First-principles data

Nb2Ta2HfN5 (I4mm, no. 107) was studied in DFT-PBEsol, where its volume equals 10.7 Å³/atom. ZrSi3C2Ge2 (P3m1, no. 156) was studied in DFT (LDA) (remark: doubtful: it includes the strain energy of another functional's geometry), where its formation energy equals 0.08 eV/atom. Within PBE+D3, beta-InSe (P63/mmc) (remark: doubtful: the gap is so narrow that the bands may be inverted) is found to have a hole mass (harmonic mean over directions) of 0.093 m_e. When InSe (γ, R3m) is measured, the hole mass is 0.17 m_e (along c, photoluminescence). Within EAM (force field), ZrCu (Cm, no. 8) (remark: doubtful: it relaxed to a cell whose proportions differ from the given one's by over 8%) is found to have a volume of 18.2 Å³/atom.